Computed values

Q: What does HISS give for antisite As on the Ga sublattice (As(Ga)) in CuAu-type InGaAs2 (μ_tot(q = +1) = 1 μB, μ_tot(q = 0) = 0 μB) (remark: this method missed its lab check)?
A: The (+/0) CTL above the VBM is 0.75 eV and the donor ionization energy (+/0) is 0.20 eV.

Q: What does HISS give for a Sc–Cu defect pair (Sc(Hf)–Cu(i)) in monoclinic hafnia (space group P21/c) (μ_tot(q = +1) = 1 μB, μ_tot(q = 0) = 0 μB) (remark: this method missed its lab check)?
A: The (+/0) CTL above the VBM is 3.40 eV and the donor ionization energy (+/0) is 3.17 eV.